First-principles data

Q: What does transition-state theory on r2SCAN+rVV10 give for the reaction [C6H6N]* + ZrCl4 → Cl* + [C6H6N]ZrCl3* at a full inhibitor layer of aniline (bound by aniline → C6H6N* + ½ H2; 2.7 per nm²) on bare W(110) (1.48 nm² cell, gas at 10 Pa) (remark: not checked against measurements; from a constrained structure, not a true saddle; the product can fall back, so it assumes a further step that takes 1 s; with estimated vibrations)?
A: The log10(r_net / s⁻¹) per site at 150 °C, competing reactions neglected is 1.7, the log10(r_net / s⁻¹) per site at 250 °C, competing reactions neglected is -1.3 and the log10(r_net / s⁻¹) per site at 350 °C, competing reactions neglected is -3.3.

Q: What does transition-state theory on r2SCAN+rVV10 give for the reaction O-H* + Ru(EtCp)2 → O-Ru(EtCp)* + EtCpH (Ru(EtCp)2 = bis(ethylcyclopentadienyl)ruthenium) at a full inhibitor layer of acetylacetone (enol) (bound by Hacac → C5H7O2* + H*; 0.7 per nm²) on amorphous SiO2 with 4.1 OH per 100 Å² of surface (1.45 nm² cell, gas at 10 Pa) (remark: not checked against measurements; one patch of a glass that a learned potential made; the slab has a lower form; with estimated vibrations)?
A: The log10(r_net / s⁻¹) per site at 250 °C, competing reactions neglected is -14.1 and the log10(r_net / s⁻¹) per site at 350 °C, competing reactions neglected is -11.6.